First-principles data

Formula  Symmetry  Case  Functional  Remark  Result
Al3Pt2  P-3m1, #164  free-standing wire, 0.44 nm across and running along [10-10],, 7 atoms per repeat, as Al4Pt3  PBEsol on rescaled r2SCAN geometries  not checked against measurements; partly reconstructed from the ideal cut  energy per atom relative to the bulk crystal at 0 K (excess atoms referenced to Pt metal) 1.557 eV atom⁻¹; surface energy per nominal area at 0 K (excess atoms referenced to Pt metal) 1.73 J m-2
gaseous GaMe3(OMe2)  -  name: (dimethyl ether)trimethylgallium  binary-encounter-Bethe (BEB) theory on G0W0 levels//ωB97X-D3(BJ)  not checked against measurements  10 eV total electron ionisation (EI) cross-section 0.252 Å²; 12 eV total electron ionisation (EI) cross-section 0.904 Å²; 15 eV total electron ionisation (EI) cross-section 2.98 Å²; 20 eV total electron ionisation (EI) cross-section 7.65 Å²; 30 eV total electron ionisation (EI) cross-section 14.5 Å²; 50 eV total electron ionisation (EI) cross-section 20.0 Å²